Calculations on Pm-3m RuAl(100) on C2/c ZnSiO3(010) with r2SCAN+rVV10 yield a minimum distance across the interface d_min of 2.00 Å and an interface dipole (ID) of -0.669 eV.